Within PET-OMat-S (machine-learned potential), the (010) face of BaSnS2 (barium tin sulfide) [P21/c] (18.1 Å thick) is found to have a surface energy of 0.17 J/m2.
Within AM05, intermetallic NiCuAl(010) [Imm2] (5.0 Å thick) (remark: doubtful: it includes the strain energy of another functional's geometry) is found to have a surface energy of 2.36 J/m2.
Within DFT-PBEsol, fcc Co(111) (6.0 Å thick) is found to have a surface energy of 2.51 J/m2. Measurements on Co (Fm-3m) find a mean surface energy of 1.95 J/m² (solid at melting point).
Within rSCAN, the (001) surface of Ga [Cmce] (6.7 Å film) (remark: doubtful: it includes the strain energy of another functional's geometry) is found to have a surface energy of 0.68 J/m2. Experiment gives Ga (Cmce) a mean surface energy of 0.77 J/m² (293 K).
The (11-20) face of LiVO2 (lithium vanadium oxide) [R-3m] (5.5 Å thick) was studied in DFT (r2SCAN) (remark: doubtful: it includes the strain energy of another functional's geometry), where its surface energy equals 1.29 J/m2.
The (010) face of PdNiSi2 (palladium nickel silicide) [Pmc21] (5.8 Å thick) was studied in DFT-PBEsol, where its surface energy equals 2.03 J/m2.
The (110) surface of half-Heusler HfNiSn [F-43m] (4.3 Å film) was studied in DFT-PBE, where its surface energy equals 1.67 J/m2.
zinc-blende CdSe(110) (11.0 Å thick) was studied in DFT-PBE, where its surface energy equals 0.27 J/m2.